Compound	Symmetry	Method	Remark	Total energy with respect to the P-4m2 structure [meV/atom]
chalcopyrite In0.5Ga0.5P	-	LDA (VWN)	doubtful: it includes the strain energy of another functional's geometry	-16.76
CuPt-ordered Ga0.5Al0.5As	-	mBEEF	-	0.46
HfZrO4	Cmmm	LDA	-	87.31
ordered Ga0.5Al0.5N	P3m1	RPA@r2SCAN	-	-12.04
Al2CO	R-3m	B3LYP	doubtful: it includes the strain energy of another functional's geometry	48.43
BeHgS2	Pmn21	HSE06	doubtful: it includes the strain energy of another functional's geometry	-16.78
ordered Mg0.5Cd0.5S	P3m1	RPA@r2SCAN	-	-3.49